Computed values

pristine palladium (111) substrate, surface Pd atom (bonded to 9 Pd, and to S of the adsorbate; 0.1 Å above the adsorbate-free surface's top heavy atom; one of 2 alike) beside intact adsorbed EtSH, θ = 0.95 nm⁻²
functional: r²SCAN ΔSCF on r²SCAN+rVV10 geometries
remark: its lab check passed, but had no case like this
Pd 3d5/2 binding energy (referenced to the Fermi level, calibrated to one measured line): 335.37 eV
Pd 3d5/2 chemical shift referenced to the substrate's own Pd 3d5/2 line: 0.29 eV
initial-state contribution to the Pd 3d5/2 core-level shift relative to the substrate peak: 0.07 eV
final-state contribution to the Pd 3d5/2 core-level shift relative to the substrate peak: 0.22 eV